- 4Ha-Se2Ta, Ta-site Pt (site 3 of 3), 6.25% Pt: optB88-vdW (remark: doubtful: the cells may differ in a second way, such as a distortion that only some of them made, so their differences needn't come from the stated change) D(E) averaged from about 0.4 eV below to about 0.4 eV above E_F 0.568 states/eV per atom
- Ni3Pt [No. 194]: DFT (PBEsol) single-crystal elastic constant C13 164.9 GPa, single-crystal elastic constant C33 380.1 GPa, single-crystal elastic constant C44 56.38 GPa, highest spin magnetic moment among all atomic sites 0.702 Bohr magnetons, VRH Poisson's ratio 0.352, polycrystalline longitudinal elastic wave velocity v_l 5.121 km/s
- CoGe2PdSi2 [No. 160], (11-20) face, 5.9 Å film: vdW-DF-cx (remark: doubtful: it includes the strain energy of another functional's geometry) E_surf 1.35 J/m^2
- BaMgZn2Al2 [P-3m1], neutral Zn interstitial, 24-atom cell, from the pure elements: SevenNet-0 (machine-learned potential) ΔE_f 0.61 eV
- Cd2HgTe3 [Cc], Pb substituting for Hg, 1 in 6: r2SCAN meta-GGA ΔE_sub 0.07 eV
- Co3Cu2RuTi6 [No. 99], Ru-site Ag, 1 in 4: PET-OMat-S (machine-learned potential) ΔE_sub 2.20 eV
- ordered Zn2Sn0.5Ge0.5O4 [No. 119], Zn-site Bi, 1 in 8: DFT-LDA calculated largest E_g near the Fermi energy 0.813 eV, calculated energy separation between the highest filled and lowest empty states 0.000 eV
- HfS3Se5Sn3 [No. 156], Sn-site Bi (site 1 of 3), 1 in 9: HSE06+D3(BJ) calculated energy separation between the highest filled and lowest empty states 0.000 eV
- Ca4Mg [No. 114]: DFT (PBEsol) bulk elastic modulus 19 GPa
- ordered Ta0.5Nb0.5C [No. 160], neutral C vacancy (site 2 of 2), 28-atom cell, from the pure elements: r2SCAN meta-GGA ΔE_f 2.35 eV
- MnFe2Ni3 [P4/mmm], (101) surface, 4.8 Å film: r2SCAN meta-GGA D(E) averaged from about 0.2 eV below to about 0.2 eV above E_F 0.651 states/eV per atom, near-E_F spin polarization -51.39 %, highest spin magnetic moment among all atomic sites 3.847 Bohr magnetons
- Nb3S4 [No. 176], Nb-site Li, 1 in 12: r²SCAN+rVV10 D(E) averaged from about 0.4 eV below to about 0.4 eV above E_F 0.367 states/eV per atom
- NdIrSi3 [I4mm]: HSE06 hybrid DFT magnetic moment 0.60 μB/atom
- FeCoSi [P-62m], (10-10) surface, 5.1 Å film: r2SCAN meta-GGA magnetic moment 1.37 μB/atom
- ordered PbS0.625Se0.375 [No. 2], Se-site Bi (site 1 of 2), 1 in 6: r2SCAN meta-GGA (remark: doubtful) net spin magnetisation per cell 0.167 Bohr magnetons, highest spin magnetic moment among all atomic sites 0.050 Bohr magnetons
- CoNi2 [C2/c], (010) surface, 11.0 Å film: HSE06 hybrid DFT WF 4.03 eV